Calculated properties

amorphous InGaZnO4, O atom (bonded to 1 In and 3 Zn; 3.17 Å from the defect) at interstitial H (charge -1; as H on metal; nearest metals Zn at 1.7 Å, Zn at 1.7 Å, Ga at 2.8 Å, Zn at 3.4 Å and Ga at 3.5 Å) by r2SCAN (remark: such values missed their lab check; a learned potential made the glass; usually not the lowest form at this charge; includes a lasting rearrangement of the glass) -> ¹⁷O NMR quadrupolar coupling parameter C_Q 1.63 MHz, asymmetry η_Q of the quadrupole coupling tensor 0.62
amorphous In-Ga-Zn oxide (In:Ga:Zn = 1:1:2), H atom (of a hydroxyl; nearest O at 0.995 and 1.81 Å; its O has Ga at 1.93 Å (which has 4 O), Zn at 2.06 Å (4 O), Zn at 2.23 Å (5 O)) at an O vacancy holding two H (charge +2; as one H on metal and a hydroxyl; the missing O was bonded to 1 In, 1 Ga and 2 Zn; nearest metals In at 2.0 Å, Zn at 2.2 Å, Zn at 2.4 Å, Ga at 2.6 Å and Zn at 3.5 Å) by LAK on r²SCAN geometries (remark: such values missed their lab check, which had only other elements; a learned potential made the glass; includes a lasting rearrangement of the glass) -> ²H quadrupole coupling C_Q (eQV_zz/h) 0.207 MHz, asymmetry η_Q of the quadrupole coupling tensor 0.04
amorphous mixed oxide of indium, gallium and zinc in the atomic proportions 2:1:1, interstitial H (charge -1) by r2SCAN (remark: not checked against measurements; a learned potential made the glass; without the cell's charged background, about 0.2 eV higher per unit of positive charge; with the core hole its sign may differ; some sites include a lasting rearrangement of the glass; most sites probably have a lower form) -> initial-state O 1s core-electron binding energy shift (ΔCEBE) from the same atoms in the defect-free host, averaged over O within 4 Å of the defect, mean of 27 sites sampled -0.10 eV, minimum over 27 defect sites of the mean initial-state O 1s core-level binding-energy shift of O atoms within 4 Å of the defect, relative to the same atoms without the defect -0.21 eV, initial-state O 1s binding energy shift (averaged over O atoms within 4 Å of the defect, relative to the same atoms in the defect-free structure, maximum of 27 sites) 0.16 eV
gas-phase oxidative addition of Si2H6 to RhCl(CO) to form Rh(SiH3)2Cl(CO) by CCSD(T)//ωB97X-D3(BJ) (remark: the same calculation in ωB97M-V missed its lab check on transition metals' reaction enthalpies) -> molar reaction enthalpy Δ_rH at T = 298 K -258.6 kJ/mol
layered hexagonal (held flat) AlN with Ca on 4.17% of the cation sites and Ta on 2.08% of the cation sites, stress-free, one quasi-random Al45Ca2TaN48 cell by PBEsol (remark: not checked against measurements) -> a-axis lattice parameter 3.337 Å, c-axis length 4.187 Å
aluminum- and scandium-doped Pca2_1 Hf0.5Zr0.5O2 with the two dopants on 6.25% and 6.25% of the cation sites respectively and 3.12% of the O sites vacant for charge compensation, cell and ions relaxed to zero stress, single Hf14Zr14Al2Sc2O62 SQS cell, single-domain state, 1 along the long axis, 3 along P measured from the fluorite phase by r²SCAN+rVV10 (remark: not checked against measurements; a more distorted form of the stress-free polar phase is lower) -> film piezoelectric modulus d33,f under substrate clamping, along c -7.27 pm/V
the gas-phase dissociative ionization e⁻ + Ru(CO)3(CNMe) → Ru(CO)3⁺ + CNMe + 2 e⁻, CNMe: methyl isocyanide by B2GP-PLYP-D3(BJ)//ωB97X-D3(BJ) (remark: not checked against measurements) -> 0 K thermochemical limit for the reaction 9.95 eV
decomposition of the OH adsorbate to H and O adatoms on iridium (211) by optB88-vdW//rev-vdW-DF2 (remark: not checked against measurements) -> ΔE_r (each adsorbed species calculated separately) -0.26 eV
tetragonal (P42/nmc) phase of HfO2 doped with La on 6.25% of cation sites, with 1.56% of the O sites vacant for charge compensation, fully relaxed, single Hf30La2O63 SQS by r²SCAN+rVV10 (remark: not checked against measurements; the tetragonal cell is distorted, and is tetragonal only on average) -> polycrystalline bulk modulus in the Hill approximation 201 GPa, G_H 63 GPa
amorphous mixed oxide of indium, gallium and zinc in the atomic proportions 4:1:1, O atom (bonded to 3 In and 1 Ga; 2.61 Å from the defect) at an O vacancy holding two H (charge 0; as two H on metals; the missing O was bonded to 2 In, 1 Ga and 1 Zn; nearest metals Ga at 2.0 Å, In at 2.4 Å, Zn at 2.4 Å, In at 2.5 Å and In at 3.2 Å) by LAK on r²SCAN geometries (remark: such values missed their lab check; a learned potential made the glass) -> ¹⁷O NMR quadrupolar coupling parameter C_Q -1.36 MHz
gas-phase reaction GaMe2Cl → GaMe2 + Cl by PBE0-D3(BJ) (remark: not checked against measurements) -> enthalpy of bond dissociation at 298 K 453.8 kJ/mol, ΔS of reaction at T = 298 K and p = 1 bar 132 J/(mol K)
otherwise clean Si(001)-(2×1) surface, band of the Si-Si stretch of SiH2 bonded to two Si (mixed with the motion of the slab's own bonds; the lower in wavenumber of 2 such; one mode per cell) at the reacting site before the step SiH2* → Si* + H2(g) (bridging the two atoms of one dimer (Si and Si)), computational cell 2.4 nm² in area by PBEsol (remark: less sure, as it couples to atoms that were held) -> wave number (harmonic) 412 cm⁻¹
an isolated pair of neutral Be and Zn atoms, lowest electronic state found, relative to the separate atoms by scalar-relativistic PBE0 (remark: not checked against measurements) -> interatomic potential energy U(r) at r = 1.4 Å 6.240 eV, interatomic potential energy U(r) at r = 1.5 Å 4.466 eV, interatomic potential energy U(r) at r = 1.6 Å 3.222 eV, interatomic potential energy U(r) at r = 1.8 Å 1.659 eV, interatomic potential energy U(r) at r = 2 Å 0.700 eV, interatomic potential energy U(r) at r = 2.2 Å 0.222 eV
RuOF4* → RuF4* + O* on Ru(0001) by harmonic transition-state theory on optB88-vdW//rev-vdW-DF2 (remark: the same calculation in rev-vdW-DF2 missed its lab check on barriers; the saddle has no imaginary mode on a rigid slab) -> log10(k_f/s⁻¹) at 200 °C 12.3, log10(k_f/s⁻¹) at 300 °C 12.4, log10(k_f/s⁻¹) at 400 °C 12.4, log10 k_b (s⁻¹ per site, unit coverages) at 300 °C 4.7, log10 of the reactive sticking coefficient at 300 °C 0.0
BaRhIn2 [Cmcm], r2SCAN structure, axes a < c < b by r²SCAN + SOC -> ρ₀λ product along a (constant mean free path approximation) 16.1 ×10⁻¹⁶ Ω m², ρλ along the b axis at constant λ 32.5 ×10⁻¹⁶ Ω m², resistivity–mean free path product for transport along c, constant-λ approximation 20.3 ×10⁻¹⁶ Ω m², ρ_0λ from the directionally averaged conductivity in the constant-mean-free-path approximation 21.1 ×10⁻¹⁶ Ω m²
bare Mo(110), reaction MoCl5 → MoCl5* (between the inhibitors) at a full inhibitor layer of butanethiol (bound by BuSH → C4H9S* + ½ H2; 5.9 per nm²), less one molecule per cell,, 1.54 nm² cell by rev-vdW-DF2//r²SCAN+rVV10 (remark: not checked against measurements; the inhibitors move aside, over an unknown barrier; the top may be a constrained point on the way into the layer) -> energy of the transition state with respect to the separated reactants -1.02 eV